At the LAK on r2SCAN geometries level, an O atom (neighbours Ga at 1.91 Å (which has 4 O), Ga at 2.01 Å (4 O), Zn at 2.07 Å (5 O), In at 2.16 Å (5 O); 2.56 Å from the defect) at an O vacancy holding one H (charge +1; as H on metal; the missing O was bonded to 3 In and 1 Ga; nearest metals Ga at 1.9 Å, In at 2.2 Å, In at 2.4 Å, In at 2.6 Å and Ga at 3.6 Å) in am-InGaZnO4 (remark: such values missed their lab check; a learned potential made the glass) shows a quadrupole coupling C_Q of ¹⁷O of -1.91 MHz and a field-gradient asymmetry η of 0.70.
According to r2SCAN with semicore states, an O atom (bonded to 3 Ga at 1.83 to 2.04 Å) in amorphous Ga-Zn oxide (Ga:Zn = 2:1) (defect-free, quenched sample 1) (remark: such values missed their lab check; a learned potential made the glass) has a quadrupole coupling C_Q of ¹⁷O of 5.59 MHz.
According to LAK on r2SCAN geometries, an O atom (bonded to 3 In; 3.86 Å from the defect) at interstitial H (charge +1; as a hydroxyl; nearest metals Zn at 2.3 Å, In at 2.5 Å, Zn at 2.6 Å, In at 2.7 Å and Zn at 3.2 Å) in amorphous In-Ga-Zn oxide (In:Ga:Zn = 1:1:2) (remark: such values missed their lab check; a learned potential made the glass) has a quadrupole coupling C_Q of ¹⁷O of 4.96 MHz.
At the HSE06 on r2SCAN geometries level, an O atom (bonded to 1 In, 1 Ga and 1 Zn at 1.84 to 2.18 Å) in amorphous multicomponent oxide with In, Ga and Zn cations in a mole ratio of 5:1:3 (quenched sample no. 4, free of defects) (remark: such values missed their lab check; a learned potential made the glass) shows a quadrupole coupling C_Q of ¹⁷O of 5.67 MHz.